| Crystal | Symmetry | Case | Functional | Remark | Result |
|---|---|---|---|---|---|
| FeCoPd₄Ni₅ | #8 | ε_biax = +3% in the (001) plane | DFT-PBEsol | - | unit-cell edge length a 13.49 Å; b 3.757 Å; lattice parameter c 5.606 Å; density 10.07 g/cm^3; avg. NN distance r_NN 2.468 Å; shortest Co–neighbor distance in the first coordination shell 2.439 Å |
| Ti₄ReCo | #65 | - | DFT-r2SCAN | - | density 8.084 g/cm^3; avg. NN distance r_NN 2.623 Å; unit-cell edge length a 4.322 Å; b 9.596 Å; lattice parameter c 4.325 Å; ⟨d_NN⟩ (Re site, 8-fold coordination) 2.624 Å |
| Pd₆SbTe₂ | #107 | under 7.5 GPa | DFT-HSE06 | - | computed band gap 0.00 eV |
| SrAuO₂ | #12 | -0.5% strain applied along the [010] axis | DFT-HSE06 | - | d_max from Sr to its first coordination shell 2.600 Å; average lateral strain 0.112 % |
| NiO₂ | #225 | - | PET-MAD-S 1.6 (machine-learned potential) | doubtful: it includes the strain energy of another functional's geometry | relative total energy (P3̄m1 phase taken as zero) 501.7 meV per atom |
| Ir₂Ni | #164 | ε_biax = -1.5% in the (112̄0) plane | MACE-MPA-0 (machine-learned potential) | - | volume per atom 13.2 A^3/atom |
| MgBi2O4 | C2/m | at 1.5 GPa | DFT-HSE06 | - | d_max from O to its first coordination shell 2.329 Å; volume change -3.208 % |
| Li₂PbCrO₄ | #121 | - | SevenNet-l3i5 (machine-learned potential) | - | volume per atom 12.5 A^3/atom |